Relaxed structures from a DFT study of the gas-phase protolysis RhF6 + (CH3)2NNH2 → Rh(CH3N(CH3)NH)F5 + HF

They can include metastable forms and fragments. Learned potentials proposed many of the starting structures.

A free molecule (2 C, 5 F, 7 H, 2 N and 1 Rh atoms, doublet), relaxed in ωB97X-D3(BJ):
17
pbc="F F F"
Rh -0.943 1.075 1.471
C 0.115 -1.336 -1.832
H -0.901 -1.248 -2.235
H 0.256 -2.318 -1.357
H 0.868 -1.189 -2.618
N 0.322 -0.32 -0.791
C 1.658 -0.216 -0.18
H 2.374 -0.05 -0.998
H 1.853 -1.172 0.323
H 1.646 0.605 0.552
N -0.595 0.386 -0.38
H -1.509 0.215 -0.827
F -1.56 2.742 0.924
F -0.265 -0.648 1.926
F -2.611 0.295 0.985
F -1.472 1.376 3.228
F 0.765 1.802 1.807

The products' complex (2 C, 6 F, 8 H, 2 N and 1 Rh atoms, quartet), relaxed in ωB97X-D3(BJ):
19
pbc="F F F"
Rh -0.596 0.93 1.632
F -2.733 -0.991 -0.641
F 0.827 2.121 1.65
F -0.87 1.231 3.454
F -1.756 2.23 1.119
F 0.54 -0.489 1.875
F -2.051 -0.322 1.625
C 1.977 0.307 -0.553
H 1.964 1.25 0.003
H 2.538 0.419 -1.494
H 2.437 -0.481 0.061
N 0.61 -0.072 -0.878
C 0.384 -1.307 -1.619
H 1.062 -1.338 -2.484
H 0.595 -2.161 -0.955
H -0.662 -1.356 -1.946
N -0.381 0.617 -0.401
H -2.621 -0.822 0.304
H -1.266 0.235 -0.75

The reactants' complex (2 C, 6 F, 8 H, 2 N and 1 Rh atoms, quartet), relaxed in ωB97X-D3(BJ):
19
pbc="F F F"
Rh 1.014 -2.161 -0.371
F 1.695 -2.563 -2.03
F 0.243 -1.714 1.323
F 2.125 -0.609 -0.312
F -0.288 -1.097 -1.15
F -0.104 -3.618 -0.473
F 2.299 -3.094 0.484
C -1.823 0.888 0.7
H -1.919 0.718 1.78
H -1.987 -0.058 0.159
H -2.549 1.645 0.376
N -0.482 1.37 0.413
C -0.167 2.011 -0.853
H 0.774 2.567 -0.749
H -0.059 1.235 -1.629
H -0.979 2.701 -1.114
N 0.514 0.915 1.148
H 0.296 0.048 1.655
H 1.397 0.814 0.642

The reactants' complex (2 C, 6 F, 8 H, 2 N and 1 Rh atoms, quartet), relaxed in ωB97X-D3(BJ):
19
pbc="F F F"
Rh -0.926 2.103 0.861
F -0.424 1.842 -0.978
F -1.356 2.344 2.63
F -0.794 3.926 0.644
F -2.661 2.082 0.351
F -0.999 0.222 1.091
F 0.874 2.006 1.275
C -0.402 -1.271 -1.507
H -0.245 -0.623 -2.378
H -1.296 -0.935 -0.957
H -0.511 -2.316 -1.826
N 0.751 -1.171 -0.625
C 0.929 -2.11 0.468
H 0.698 -3.122 0.111
H 1.971 -2.073 0.813
H 0.247 -1.829 1.288
N 1.4 -0.025 -0.586
H 0.869 0.78 -0.962
H 1.876 0.17 0.288
